Calculated properties

At the r2SCAN meta-GGA level, the (11-1) surface of Cs2SiSe4 [C2/m] shows an adsorption energy of whole H2 in r2SCAN of -0.06 eV.

According to r2SCAN meta-GGA, a (0001)-oriented rhombohedral Ca3Cu2Al7 surface [R-3m] has an adsorption energy of whole H2 in r2SCAN of -0.09 eV.

At the r2SCAN meta-GGA level, the (010) surface of bismuthinite (Bi2S3) [Pnma] shows an adsorption energy of whole H2 in r2SCAN of -0.06 eV.

According to r2SCAN meta-GGA, a (112)-oriented orthorhombic MoMn2B4 surface [Immm] has an adsorption energy of whole H2 in r2SCAN of -0.12 eV.

According to r2SCAN meta-GGA, a (001)-oriented tetragonal ordered Zr0.8Ti0.2N surface [I4/m] has an adsorption energy of whole H2 in r2SCAN of -0.12 eV.

According to r2SCAN meta-GGA, a (210)-oriented FeB-type ZrSi surface has an adsorption energy of whole H2 in r2SCAN of -0.34 eV.

According to r2SCAN meta-GGA, the (201) surface of Sc4Sb3Se [Cmmm] has an adsorption energy of whole H2 in r2SCAN of -0.20 eV.

According to r2SCAN meta-GGA, a (10-10)-oriented hexagonal InZr3N2 surface [P63/mmc] has an adsorption energy of whole H2 in r2SCAN of -0.23 eV.

According to r2SCAN meta-GGA, a (201)-oriented monoclinic Zr4N5 surface [C2/m] has an adsorption energy of whole H2 in r2SCAN of -0.15 eV.

At the r2SCAN meta-GGA level, a (110)-oriented chalcopyrite MgGeAs2 surface shows an adsorption energy of whole H2 in r2SCAN of -0.12 eV.

According to r2SCAN meta-GGA, the (001) surface of Sr3Ni2O6 [I4/mmm] has an adsorption energy of whole H2 in r2SCAN of -0.08 eV.

According to r2SCAN meta-GGA, a (100)-oriented orthorhombic ZrTaN3 surface [Pnma] has an adsorption energy of whole H2 in r2SCAN of -0.12 eV.

According to r2SCAN meta-GGA, a (10-10)-oriented hexagonal K3Ta3O6(BO3)2 surface [P-62m] has an adsorption energy of whole H2 in r2SCAN of -0.19 eV.

At the r2SCAN meta-GGA level, a (100)-oriented NaCl-type LuN surface shows an adsorption energy of whole H2 in r2SCAN of -0.08 eV.

According to r2SCAN meta-GGA, the (10-11) surface of 9R-BaRuO3 [R-3m] has an adsorption energy of whole H2 in r2SCAN of -0.62 eV.

According to r2SCAN meta-GGA, a (01-12)-oriented rhombohedral LuMg2Cr3S8 surface [R-3m] has an adsorption energy of whole H2 in r2SCAN of -0.24 eV.

At the r2SCAN meta-GGA level, a (112)-oriented tetragonal TaFe2B2 surface [I4/mmm] shows an adsorption energy of whole H2 in r2SCAN of -0.43 eV.

At the r2SCAN meta-GGA level, a (130)-oriented orthorhombic Zr4CoN2 surface [Cmcm] shows an adsorption energy of whole H2 in r2SCAN of -0.28 eV.

According to r2SCAN meta-GGA, a (001)-oriented triclinic LuMoO4Cl surface [P-1] has an adsorption energy of whole H2 in r2SCAN of -0.16 eV.

According to r2SCAN meta-GGA, a (01-15)-oriented rhombohedral Hf2ZrN2 surface [R-3m] has an adsorption energy of whole H2 in r2SCAN of -0.18 eV.

According to r2SCAN meta-GGA, the (100) surface of Gd3GaO [Pnma] has an adsorption energy of whole H2 in r2SCAN of -0.14 eV.

At the r2SCAN meta-GGA level, the (10-10) surface of Y2Ge [P-62m] shows an adsorption energy of whole H2 in r2SCAN of -0.20 eV.

According to r2SCAN meta-GGA, a (10-10)-oriented InGaO3 II surface has an adsorption energy of whole H2 in r2SCAN of -0.14 eV.

According to r2SCAN meta-GGA, a (10-13)-oriented hexagonal Zr2NbB6 surface [P6/mmm] has an adsorption energy of whole H2 in r2SCAN of -0.37 eV.